Simulation summary

KICl2(11-20) slab in P63/mmc, #194, film 7.5 angstroms in thickness by LDA => computed direct gap E_g,dir 1.794 eV
Rb2PbO3(110) slab in Pnma, #62, film 7.9 angstroms in thickness by HSE03 => computed direct gap E_g,dir 2.962 eV